Q: What does harmonic transition-state theory on r2SCAN+rVV10//rev-vdW-DF2 give for the reaction Co(tmeda)* → Co(CH3N(CH3)CH2CHN(CH3)CH3)* + H* on Al/Co-terminated CoAl(110) (tmeda: tetramethylethylenediamine) (remark: the same calculation in rev-vdW-DF2 missed its lab check on barriers; the energy of spin polarization is rev-vdW-DF2's; may be too high, as its change with spin is borrowed; the barrier may be too low, as DFT didn't follow the whole path; the slab's lower magnetic state isn't used)?
A: The log10 of the forward rate coefficient in s⁻¹ at 200 °C is 2.9, the log10 of the forward rate coefficient in s⁻¹ at 300 °C is 4.7, the log10 of the forward rate coefficient in s⁻¹ at 400 °C is 6.0 and the log₁₀(k_−1/s⁻¹), reverse step, per site with θ = 1 for each reacting adsorbate, T = 300 °C is 4.6.